First-principles data

Crystal  Symmetry  Theory  Result
YMg$_{2}$Au$_{4}$Al  R$\bar{3}$m  r²SCAN  plasma energy ħω_p 5.68 eV; r.m.s. Fermi speed 8.20 ×10⁵ m/s; ρ$_{0λ}$ product 13.0 ×10⁻¹⁶ Ω m²; plasma frequency along the direction where it is lowest 5.50 eV; highest plasma frequency ω$_{p}$ in any direction 5.76 eV; ρλ product along the best axis 12.8 ×10⁻¹⁶ Ω m²
Zr$_{3}$In$_{7}$  C2/m  r²SCAN  plasma energy ħω_p 3.65 eV; r.m.s. Fermi speed 5.06 ×10⁵ m/s; ρ$_{0λ}$ product 20.1 ×10⁻¹⁶ Ω m²; plasma frequency along the direction where it is lowest 3.22 eV; highest plasma frequency ω$_{p}$ in any direction 3.91 eV; ρλ product along the best axis 16.7 ×10⁻¹⁶ Ω m²
LiSnRuO$_{4}$  Imma  r²SCAN  plasma energy ħω_p 2.42 eV; r.m.s. Fermi speed 3.13 ×10⁵ m/s; ρ$_{0λ}$ product 33.0 ×10⁻¹⁶ Ω m²; plasma frequency along the direction where it is lowest 0.54 eV; highest plasma frequency ω$_{p}$ in any direction 4.10 eV; ρλ product along the best axis 12.0 ×10⁻¹⁶ Ω m²
Sc$_{4}$VRu$_{5}$  P4/mmm  r²SCAN  plasma energy ħω_p 5.49 eV; r.m.s. Fermi speed 6.16 ×10⁵ m/s; ρ$_{0λ}$ product 10.8 ×10⁻¹⁶ Ω m²; plasma frequency along the direction where it is lowest 3.69 eV; highest plasma frequency ω$_{p}$ in any direction 6.20 eV; ρλ product along the best axis 8.76 ×10⁻¹⁶ Ω m²
PtAu$_{4}$Zn$_{5}$  P4/mmm  r²SCAN  plasma energy ħω_p 8.12 eV; r.m.s. Fermi speed 11.9 ×10⁵ m/s; ρ$_{0λ}$ product 9.28 ×10⁻¹⁶ Ω m²; plasma frequency along the direction where it is lowest 7.87 eV; highest plasma frequency ω$_{p}$ in any direction 8.24 eV; ρλ product along the best axis 8.62 ×10⁻¹⁶ Ω m²
Ni$_{5}$Al$_{3}$  Pbam  r²SCAN  plasma energy ħω_p 3.16 eV; r.m.s. Fermi speed 2.85 ×10⁵ m/s; ρ$_{0λ}$ product 16.0 ×10⁻¹⁶ Ω m²; plasma frequency along the direction where it is lowest 2.84 eV; highest plasma frequency ω$_{p}$ in any direction 3.36 eV; ρλ product along the best axis 15.1 ×10⁻¹⁶ Ω m²
La$_{4}$IrPtAu$_{2}$  P2/m  r²SCAN  plasma energy ħω_p 3.76 eV; r.m.s. Fermi speed 5.29 ×10⁵ m/s; ρ$_{0λ}$ product 19.7 ×10⁻¹⁶ Ω m²; plasma frequency along the direction where it is lowest 3.49 eV; highest plasma frequency ω$_{p}$ in any direction 4.11 eV; ρλ product along the best axis 16.7 ×10⁻¹⁶ Ω m²
Y2Ru5Al9  I4/mmm  r²SCAN  plasma energy ħω_p 2.13 eV; r.m.s. Fermi speed 4.09 ×10⁵ m/s; ρ$_{0λ}$ product 48.3 ×10⁻¹⁶ Ω m²; plasma frequency along the direction where it is lowest 2.04 eV; highest plasma frequency ω$_{p}$ in any direction 2.30 eV; ρλ product along the best axis 43.2 ×10⁻¹⁶ Ω m²
La3Au4Zn2  Amm2  r²SCAN  plasma energy ħω_p 3.77 eV; r.m.s. Fermi speed 4.48 ×10⁵ m/s; ρ$_{0λ}$ product 16.2 ×10⁻¹⁶ Ω m²; plasma frequency along the direction where it is lowest 3.65 eV; highest plasma frequency ω$_{p}$ in any direction 3.89 eV; ρλ product along the best axis 14.5 ×10⁻¹⁶ Ω m²
Ca$_{2}$La$_{3}$Bi$_{3}$  P6$_{3}$/mcm  r2SCAN+rVV10  plasma energy ħω_p 1.58 eV; r.m.s. Fermi speed 3.05 ×10⁵ m/s; ρ$_{0λ}$ product 66.7 ×10⁻¹⁶ Ω m²; plasma frequency along the direction where it is lowest 1.40 eV; highest plasma frequency ω$_{p}$ in any direction 1.89 eV; ρλ product along the best axis 49.8 ×10⁻¹⁶ Ω m²
CsRbPaO$_{4}$  I4mm  r²SCAN  plasma energy ħω_p 1.10 eV; r.m.s. Fermi speed 2.06 ×10⁵ m/s; ρ$_{0λ}$ product 90.4 ×10⁻¹⁶ Ω m²; plasma frequency along the direction where it is lowest 0.05 eV; highest plasma frequency ω$_{p}$ in any direction 1.35 eV; ρλ product along the best axis 60.3 ×10⁻¹⁶ Ω m²
TiNb$_{3}$Mo$_{4}$  Pmmm  r²SCAN  plasma energy ħω_p 6.90 eV; r.m.s. Fermi speed 5.66 ×10⁵ m/s; ρ$_{0λ}$ product 6.69 ×10⁻¹⁶ Ω m²; plasma frequency along the direction where it is lowest 6.06 eV; highest plasma frequency ω$_{p}$ in any direction 7.76 eV; ρλ product along the best axis 5.39 ×10⁻¹⁶ Ω m²
BiSb  R$\bar{3}$m  r2SCAN+rVV10  plasma energy ħω_p 1.68 eV; r.m.s. Fermi speed 7.66 ×10⁵ m/s; ρ$_{0λ}$ product 137 ×10⁻¹⁶ Ω m²; plasma frequency along the direction where it is lowest 1.60 eV; highest plasma frequency ω$_{p}$ in any direction 1.84 eV; ρλ product along the best axis 112 ×10⁻¹⁶ Ω m²
La3Ta2P2N4  I4/mmm  r²SCAN  plasma energy ħω_p 2.27 eV; r.m.s. Fermi speed 4.97 ×10⁵ m/s; ρ$_{0λ}$ product 49.3 ×10⁻¹⁶ Ω m²; plasma frequency along the direction where it is lowest 0.30 eV; highest plasma frequency ω$_{p}$ in any direction 2.77 eV; ρλ product along the best axis 33.3 ×10⁻¹⁶ Ω m²
Mg8Ga3Sn2  Cmmm  r²SCAN  plasma energy ħω_p 3.07 eV; r.m.s. Fermi speed 5.75 ×10⁵ m/s; ρ$_{0λ}$ product 31.9 ×10⁻¹⁶ Ω m²; plasma frequency along the direction where it is lowest 2.48 eV; highest plasma frequency ω$_{p}$ in any direction 3.50 eV; ρλ product along the best axis 25.5 ×10⁻¹⁶ Ω m²
FeNiP  P4/nmm  r²SCAN  plasma energy ħω_p 3.02 eV; r.m.s. Fermi speed 3.23 ×10⁵ m/s; ρ$_{0λ}$ product 19.0 ×10⁻¹⁶ Ω m²; plasma frequency along the direction where it is lowest 2.33 eV; highest plasma frequency ω$_{p}$ in any direction 3.31 eV; ρλ product along the best axis 15.8 ×10⁻¹⁶ Ω m²
Hf2MnRh  Fm-3m  r²SCAN  plasma energy ħω_p 2.41 eV; r.m.s. Fermi speed 3.81 ×10⁵ m/s; ρ$_{0λ}$ product 35.7 ×10⁻¹⁶ Ω m²
ScPd4Sn  C2/m  r²SCAN  plasma energy ħω_p 4.11 eV; r.m.s. Fermi speed 4.72 ×10⁵ m/s; ρ$_{0λ}$ product 15.0 ×10⁻¹⁶ Ω m²; plasma frequency along the direction where it is lowest 3.75 eV; highest plasma frequency ω$_{p}$ in any direction 4.53 eV; ρλ product along the best axis 12.5 ×10⁻¹⁶ Ω m²
Ta$_{5}$Se$_{2}$  I4/mmm  r2SCAN+rVV10  plasma energy ħω_p 3.72 eV; r.m.s. Fermi speed 4.09 ×10⁵ m/s; ρ$_{0λ}$ product 15.7 ×10⁻¹⁶ Ω m²; plasma frequency along the direction where it is lowest 2.17 eV; highest plasma frequency ω$_{p}$ in any direction 4.29 eV; ρλ product along the best axis 11.9 ×10⁻¹⁶ Ω m²
Mg2CoZn  Imm2  r²SCAN  plasma energy ħω_p 3.23 eV; r.m.s. Fermi speed 4.66 ×10⁵ m/s; ρ$_{0λ}$ product 24.2 ×10⁻¹⁶ Ω m²; plasma frequency along the direction where it is lowest 3.04 eV; highest plasma frequency ω$_{p}$ in any direction 3.51 eV; ρλ product along the best axis 22.4 ×10⁻¹⁶ Ω m²
La4Cu2Sn5  C2/m  r²SCAN  plasma energy ħω_p 1.90 eV; r.m.s. Fermi speed 3.16 ×10⁵ m/s; ρ$_{0λ}$ product 51.7 ×10⁻¹⁶ Ω m²; plasma frequency along the direction where it is lowest 1.06 eV; highest plasma frequency ω$_{p}$ in any direction 2.37 eV; ρλ product along the best axis 35.1 ×10⁻¹⁶ Ω m²
CaScPd2As2  P63/mmc  r²SCAN  plasma energy ħω_p 3.80 eV; r.m.s. Fermi speed 5.99 ×10⁵ m/s; ρ$_{0λ}$ product 21.1 ×10⁻¹⁶ Ω m²; plasma frequency along the direction where it is lowest 3.39 eV; highest plasma frequency ω$_{p}$ in any direction 4.53 eV; ρλ product along the best axis 13.2 ×10⁻¹⁶ Ω m²
TaPd$_{2}$Se$_{3}$  P2$_{1}$/m  r2SCAN+rVV10  plasma energy ħω_p 1.86 eV; r.m.s. Fermi speed 2.66 ×10⁵ m/s; ρ$_{0λ}$ product 41.5 ×10⁻¹⁶ Ω m²; plasma frequency along the direction where it is lowest 0.98 eV; highest plasma frequency ω$_{p}$ in any direction 2.68 eV; ρλ product along the best axis 21.9 ×10⁻¹⁶ Ω m²
Ag$_{5}$Au$_{4}$In  C2/m  r²SCAN  plasma energy ħω_p 7.32 eV; r.m.s. Fermi speed 11.7 ×10⁵ m/s; ρ$_{0λ}$ product 11.2 ×10⁻¹⁶ Ω m²; plasma frequency along the direction where it is lowest 6.68 eV; highest plasma frequency ω$_{p}$ in any direction 7.73 eV; ρλ product along the best axis 10.3 ×10⁻¹⁶ Ω m²